First-principles data

Q: What does DFT-PBEsol give for an isolated Mn adatom at the B-type step (triangular microfacet) on Pt(111) (remark: the same calculation in r2SCAN+rVV10 missed its lab check on metal adatoms)?
A: The ΔE_ads at the bottom of the step, from the free atom (negative for exothermic adsorption) is -5.061 eV.

Q: What does r²SCAN+rVV10 give for a single Ti adatom at a B step (with a triangular microfacet) of Rh(111) (remark: this method missed its lab check on metal adatoms; the slab's magnetism may be an artefact)?
A: The ΔE_ads at the bottom of the step, from the free atom (negative for exothermic adsorption) is -6.806 eV.

Task: estimate the r²SCAN+rVV10 result for a single Mn adatom at a B step (with a triangular microfacet) of Al(111) (remark: this method missed its lab check on metal adatoms; the adatom is metastable, as it's lower once it enters or rearranges the surface).
Answer: ΔE_ads at the bottom of the step, from the free atom (negative for exothermic adsorption) -2.978 eV

Q: What does RPBE give for a single Zr adatom at a type-A step edge (square microfacet) of Os(0001) (remark: the same calculation in r2SCAN+rVV10 missed its lab check on metal adatoms)?
A: The ΔE_ads at the bottom of the step, from the free atom (negative for exothermic adsorption) is -7.782 eV.